With LDA, we obtain for Cu2TlSe2O10 (C2/m) (+1.5% biaxial strain in the (001) plane) an energy relative to the unstrained cell of 0.891 meV/atom and a mean in-plane stress, positive in tension of 0.702 GPa.
With PBEsol, we obtain for Pb4 S1 Se3 (P4/mmm, no. 123) (uniaxial strain ε = -4.5% along [001]) (remark: doubtful) an energy relative to the unstrained cell of 29.75 meV/atom.
With r2SCAN, we obtain for I3 In4 Sb3 (P2/m, no. 10) (biaxially strained by -0.75% in the (001) plane) (remark: doubtful: it includes the strain energy of another functional's geometry) an energy relative to the unstrained cell of 3.886 meV/atom.
With PBEsol, we obtain for niobium monophosphide (I4<sub>1</sub>md, no. 109) (uniaxial strain ∥ [001]: +2%, transverse dimensions constant) an energy relative to the unstrained cell of 4.758 meV/atom and a uniaxial stress, positive in tension of 5.275 GPa.
With PET-OMat-S+D3(BJ) (machine-learned potential), we obtain for fluorite CdF2 (Fm-3m) (+0.8% biaxial strain in the (111) plane) an energy relative to the unstrained cell of 0.462 meV/atom and a mean in-plane stress, positive in tension of 0.674 GPa.
Calculations on B2 cobalt monoaluminide (biaxially strained by +0.5% in the (001) plane) with EAM (force field) yield an energy relative to the unstrained cell of 0.102 meV/atom and a mean in-plane stress, positive in tension of 0.259 GPa.
With PBE+D3(BJ), we obtain for Al1 B1 N1 P1 (P-6m2, no. 187) (uniaxial strain ∥ [11-20]: +2%, transverse dimensions constant) an energy relative to the unstrained cell of 7.470 meV/atom and a uniaxial stress, positive in tension of 8.504 GPa.
Calculations on WMoS2Te2 (P-6m2) (-1.5% uniaxial strain along [1-100]) with rVV10 yield an energy relative to the unstrained cell of 2.582 meV/atom and a uniaxial stress, positive in tension of -2.394 GPa.
Calculations on NbSnS2Se2 (P2/m) (-0.8% biaxial strain in the (100) plane) with LDA (remark: doubtful) yield an energy relative to the unstrained cell of 0.802 meV/atom.
Calculations on a sheet of W2Mo2S5Se3 (+3.6% uniaxial strain in its plane, at right angles to a shortest lattice vector) with Stillinger-Weber (force field) yield an energy relative to the unstrained cell of 12.36 meV/atom and a uniaxial stress, positive in tension of 3.671 N/m.
Calculations on barium calcium oxide (BaCa<sub>3</sub>O<sub>4</sub>) (C2/m, no. 12) (-2.25% biaxial (010) strain at constant perpendicular cell length) with PET-OMat-S (machine-learned potential) yield an energy relative to the unstrained cell of 10.59 meV/atom and a mean in-plane stress, positive in tension of -5.005 GPa.
With r2SCAN, we obtain for Ba2ZrSnO6 (P4/mmm) (+1% uniaxial strain along [100]) an energy relative to the unstrained cell of 1.046 meV/atom and a uniaxial stress, positive in tension of 2.533 GPa.
With MACE-MPA-0 (machine-learned potential), we obtain for T′-praseodymium cuprate (+1% biaxial (001) strain at constant perpendicular cell length) an energy relative to the unstrained cell of 3.152 meV/atom and a mean in-plane stress, positive in tension of 3.472 GPa.
With PET-OMAD-S+D3(BJ) (machine-learned potential), we obtain for calcium cadmium bromide (CaCdBr<sub>4</sub>) (P2/m, no. 10) (uniaxial strain ε = +3% along [001]) an energy relative to the unstrained cell of 2.452 meV/atom and a uniaxial stress, positive in tension of 0.941 GPa.
With MACE-MPA-0 (machine-learned potential), we obtain for In3PSb2 (Imm2) (-1.5% uniaxial strain along [100]) an energy relative to the unstrained cell of 1.286 meV/atom and a uniaxial stress, positive in tension of -0.845 GPa.
With PET-OMat-S (machine-learned potential), we obtain for ideal beta-cristobalite germanium oxide (Fd-3m, no. 227) (biaxially strained by +2% in the (110) plane) an energy relative to the unstrained cell of 8.905 meV/atom and a mean in-plane stress, positive in tension of 3.336 GPa.